Formula, Symmetry, System, Functional, Remark, Formation energy [eV/atom], observed
Hf2ZrSnS8, #12, "2D sheet, layer number N = 1", r2SCAN+D3(BJ), -, -1.46, -
Cs4Re6Se13, #15, -, DFT-PBEsol, -, -0.68, -
Mg4Co, #15, -, DFT (r2SCAN), doubtful: it includes the strain energy of another functional's geometry, 0.08, -
MgZnGeO4, #8, -, WC, -, -1.81, -
BaCa2Au2, #139, -, r2SCAN+SOC, doubtful: it includes the strain energy of another functional's geometry, -0.66, -
Mo3S2SeTe3, #8, -, rVV10, -, -0.49, -
aluminum antimonide, #8, -, PET-MAD-S 1.6 (machine-learned potential), -, 0.17, "AlSb (zincblende, F-43m): formation enthalpy -0.26 eV/atom (300 K)"
Sc3Ga, P63/mmc, -, vdW-DF, doubtful: it includes the strain energy of another functional's geometry, -0.30, -
Sr4PdAu7Sn2Ge6, #121, -, DFT (r2SCAN), -, -0.55, -
HfCoGe2, #129, -, DFT-PBEsol, -, -0.57, -
Pb2Bi2S5, #164, "2D sheet, layer number N = 1", r2SCAN+rVV10, -, -0.55, -
Zr4NiBi2, #140, -, MACE-MPA-0 (machine-learned potential), -, -0.41, -